Computed values

r²SCAN on HSE06 geometries predicts that an O substitutional on N neighboring a Si substitutional on B in h-BN (at the measured lattice, charge +1, spin 1/2, about Cs symmetry, nucleus: N with 3 B at 1.45 to 1.46 Å, 2.91 Å from the atom with the most spin) has a quadrupole coupling eQVzz/h of ¹⁴N of 0.14 MHz and a net spin on the atom (in its Voronoi cell) of 0.103 electrons. r²SCAN on HSE06 geometries gives a Ca substitutional on Al neighboring a Mg substitutional on Al in AlN (charge 0, spin 1, about Cs symmetry, nucleus: N with 2 Al at 1.87 Å, 1 Mg at 2.06 Å and 1 Ca at 2.25 Å, 3.77 Å from the atom with the most spin) (remark: the ground state is unsure) a quadrupole coupling eQVzz/h of ¹⁴N of 5.17 MHz and a net spin on the atom (in its Voronoi cell) of 0.693 electrons.